Computed values

GaMn$_{2}$C MAX phase (space group P6$_{3}$/mmc), (10$\bar{1}$2)-oriented surface
functional: r2SCAN+rVV10
work function φ: 4.3 eV

yuanjiangite (SnAu), (10$\bar{1}$2)-oriented surface
functional: RPBE
work function φ: 4.4 eV

Sc5Rh2In4 (space group Pbam), (111) surface
functional: r2SCAN
work function φ: 3.6 eV

B2 MgAg (space group Pm-3m), (211) surface
functional: r2SCAN
work function φ: 3.7 eV

intermetallic ZrPdZn (space group P6$_{3}$/mmc), (11$\bar{2}$0)-oriented surface
functional: r2SCAN
work function φ: 4.2 eV

ZrAs$_{2}$ (zirconium diarsenide) (space group Pnma), (101)-oriented surface
functional: r2SCAN
work function φ: 4.0 eV

Ho3Er3MnBi2 (space group P-62m), (10-10) surface
functional: r2SCAN
work function φ: 3.4 eV

FeCo$_{2}$B (iron cobalt boride) (space group Pnma), (201)-oriented surface
functional: r2SCAN
work function φ: 4.7 eV